Compound	Space group	Case	Method	Remark	Result
zinc-blende GaAs	F-43m	Si on As's site next to a vacancy of As, in its lowest form at each charge	HSE06 hybrid DFT	the pair may not be bound	transition level above the valence band top at a hydrostatic volume change of -1.5% (0/-2) 1.008 eV; transition level above the valence band top at a hydrostatic volume change of +1.5% (0/-2) 1.123 eV; transition level above the valence band top at -2% biaxial strain in the (001) plane in the most favourable orientation (0/-2) 0.744 eV; transition level above the valence band top at -1% strain under uniaxial stress along [110] in the most favourable orientation (0/-2) 0.975 eV; transition level above the valence band top at +1% strain under uniaxial stress along [110] in the most favourable orientation (0/-2) 1.045 eV
zircon-type ZrSiO4	-	point defect Va_{Si}, charge 0, spin 1, about C1 symmetry, nucleus: Si with 4 O at 1.62 to 1.64 Å, 3.07 Å from the atom with the most spin	r²SCAN on HSE06 geometries	a lower, rearranged state exists; the state is in doubt	net spin on the atom (in its Voronoi cell) 0.000 electrons
N3≡Si• + SH near the polar-face Si3N4/GaN interface	-	1.0 Å into the amorphous Si3N4 from interface 2, the N face, (000-1), of GaN against Si3N4	r2SCAN meta-GGA	one site in one model; the site was built around H, so may be tight; a lower structure may be missing; the passivant also bonds to other atoms; the passivant doesn't stay bonded at the defect; the defect moves or rebonds away from this site; not checked against measurements	passivation reaction energy (negative if exothermic) exchanging atoms with orthorhombic S8 and H2 molecules (Fermi level at mid-gap of GaN) -1.14 eV; passivation reaction energy (negative if exothermic) from H2S, releasing 1/2 H2 (Fermi level at mid-gap of GaN) -0.86 eV
cleavage of the Si–Si bond in the Si cluster model Si(OH)3-SiH(SiH3)2 by HF in water	-	3 further explicit waters, etchant at 1 mol/L, associative path	ωB97M-V/C-PCM//B3LYP-D4	this method missed its lab check	Gibbs energy barrier at 25 °C (largest rise from the reactants or any minimum reached first) 72.1 kJ/mol; log10 of the Eyring rate per bond in s⁻¹ (25 °C, 1 mol/L of etchant) 0.2
the aqueous oxidation of the Si-Si bond of SiH2(NH2)-SiH3 (a cluster model of silicon-rich nitride) by HO2⁻	-	3 further explicit waters, etchant at 1 mol/L, multistep oxidation	ωB97M-V/SMD//B3LYP-D4	this method missed its lab check	electronic energy of the product complex relative to the separated reactants -593.1 kJ/mol
bare (100) surface of MgO	-	ordered monolayer of the carboxylic acid C5H10O2 (R-COOH → RCOO* + H*, R = butyl, H* on a surface anion), 3.25 molecules per nm², 2 per cell	BEEF-vdW on rev-vdW-DF2 geometries	not checked against measurements	reaction energy per molecule (from the uncoated surface and the gas, negative if favourable) -1.41 eV
baddeleyite-type hafnium oxide	-	nearest-neighbor Sn_{Hf}–Ta_{Hf} pair, charge +1, atom: Sn with 7 O at 2.02 to 2.51 Å, part of the defect	HSE06 ΔSCF on r²SCAN geometries	such values missed their lab check, which had only other elements	core-level Sn 3d binding-energy shift (relative to Sn on Hf's site at charge 0) 0.20 eV
amorphous gallium-zinc oxide (2:1 Ga:Zn)	-	Ga atom (neighbours O at 1.83, 1.86, 1.87 and 1.87 Å; nearest metal Ga at 2.91 Å), defect-free, quenched sample 3	LAK ΔSCF on r²SCAN geometries	not checked against measurements; a learned potential made the glass	core-level Ga 2p binding-energy shift (relative to its element's mean in the defect-free film) 0.14 eV
ordered AlSb0.5As0.5	No. 115	point defect Zr_{Al}, an ordered alloy, in the growth that favours it most, with chemical potentials relative to the elements of -1.66 eV for Zr and -0.15 eV for Al	r²SCAN+rVV10 with HSE06 band edges	not checked against measurements	formation energy with Fermi level at valence band top (charge +1) 1.48 eV; formation energy with Fermi level at valence band top (charge -1) 4.25 eV; formation energy with Fermi level in mid gap 2.14 eV
lone hafnium adatom on otherwise adsorbate-free β-Si3N4(0001)	-	-	HSE06+D3(BJ)//r²SCAN+rVV10	the same calculation in r2SCAN+rVV10 missed its lab check on metal adatoms; the adatom is metastable, as it's lower once it enters or rearranges the surface; the surface is metastable, as it has a lower form	adsorption energy from the free atom (negative if bound) -8.417 eV
anatase (titanium dioxide)	-	substitutional vanadium impurity at the Ti site, charge +2, spin 1/2, about C1 symmetry, nucleus: V with 6 O at 1.69 to 2.09 Å, part of the defect, 2.09 Å from the atom with the most spin	HSE06 hybrid DFT	not checked against measurements; a lower, rearranged state exists	quadrupole coupling eQVzz/h of ⁵¹V -3.50 MHz; field-gradient asymmetry η 0.69
platinum impurity at the CSL Σ7 (21-30)[0001] symmetric tilt boundary in close-packed hexagonal ruthenium	-	one solute atom per 0.61 nm²	RPBE	the same calculation in r2SCAN missed its lab check	segregation energy from a substitutional site in bulk Ru (negative if bound) (most stable site) -0.45 eV
substitutionally Al-doped w-CdS (P6₃mc), Al_Cd at 2.78% site fraction of the Cd sublattice, 5.5×10²⁰ cm⁻³	-	periodic array of neutral dopants, at the undoped r2SCAN+rVV10 lattice, no spin-orbit coupling	HSE06 on r²SCAN geometries	this method missed its lab check	calculated change in the band gap on doping (between the host-like band edges) -0.076 eV
zinc-blende Si0.5Ge0.5	No. 216	vanadium interstitial defect, an ordered alloy, charge +2, spin 3/2, about Td symmetry, nucleus: Si with 4 Ge at 2.39 to 2.40 Å, 4.62 Å from the atom with the most spin, mean of 12 alike	HSE06 hybrid DFT	the isotropic part lacks core polarization	principal ²⁹Si hyperfine value (smallest in size) 0.33 MHz; principal ²⁹Si hyperfine value (middle in size) 0.49 MHz; principal ²⁹Si hyperfine value (largest in size) 0.90 MHz
gas-phase dissociative ionization e⁻ + NbCl4(OiPr) → NbCl4 + OiPr⁺ (rearranged) + 2 e⁻	-	-	ωB97M-V//ωB97X-D3(BJ)	not checked against measurements	thermochemical threshold energy at 0 K 8.82 eV
zinc-blende InP	F-43m	C on P's site next to a vacancy of P, charge +2, atom: P with 4 In at 2.49 to 2.61 Å, 4.2 Å from the defect	HSE06 ΔSCF on r²SCAN geometries	such values missed their lab check, which had only other elements; one k-point can split like atoms by about 0.3 eV	core-level P 2p binding-energy shift (relative to the perfect crystal) 0.64 eV